First-principles data

According to hybrid DFT (HSE06), Ti<sub>6</sub>HfAl in P-6m2 (-0.5% equibiaxial strain in (0001)) has a theoretical bandgap energy of 0.0 eV. At the hybrid DFT (HSE06) level, HfSe in P-6m2 (remark: without LO-TO splitting) shows a highest Γ-point phonon frequency of 221 cm⁻¹. At the DFT (r2SCAN) level, Na2Bi2O2SSe in P4mm (-1.5% uniaxial strain along [001]) (remark: without LO-TO splitting) shows a highest Γ-point phonon frequency of 448 cm⁻¹. At the DFT (r2SCAN) level, In<sub>4</sub>Al<sub>2</sub>NP<sub>5</sub> in Pm shows a lattice parameter along the a axis of 6.863 angstrom, a cell parameter along the b axis of 3.966 angstrom, a lattice parameter c of 9.723 angstrom, a mass per unit volume of 4.280 g/cm^3, a mean nearest-neighbour (NN) spacing of 2.340 angstrom and a β (conventional cell) of 90.30 deg. According to WC, HgBi2F8 in C2/m (remark: doubtful: it relaxed to a cell whose proportions differ from the given one's by over 8%) has a softest optical mode frequency at q = 0 (negative if unstable) of 28.69 cm⁻¹. According to DFT-PBEsol, Ni2InSn in Cmcm (remark: without LO-TO splitting) has a highest Γ-point phonon frequency of 209 cm⁻¹. At the DFT (LDA) level, MnSi<sub>2</sub> in Fm-3m shows an electronic DOS in a window of about ±0.2 eV centered on the Fermi energy of 1.106 states/eV per atom, a ⟨v<sub>F</sub>⟩ of 3.275 10⁵ m/s, a spin polarisation in the vicinity of the Fermi level of -17.47 % and a maximum site-projected spin moment of 0.927 μB. According to DFT-PBEsol, SrBiSbSnO<sub>6</sub> in R3 (remark: doubtful) has a hole eff. mass (directional harmonic avg.) of 3.320 m₀.